DFT results

ωB97M-V//ωB97X-D3(BJ) predicts that the product complex of the gas-phase reaction Mo(MeCp)(CO)2(NO) + SiH(OSiH3)3 → MoH(CO)2(NO) + Si(OSiH3)3(cyclo[C(CH3)CHCHCHCH]) (singlet; second reactant: a molecular model of a hydride; surface modeled: silica) (remark: not checked against measurements) has an enthalpy at 298 K relative to the separated reactants of 130.0 kJ/mol. r²SCAN-D4//ωB97X-D3(BJ) gives the reactant adduct in the vapor-phase ligand-exchange step GaH2(C2H5) + AlH3 → GaH3 + AlH2(C2H5) (spin-zero state) (remark: not checked against measurements) an enthalpy at 298 K relative to the separated reactants of -141.5 kJ/mol.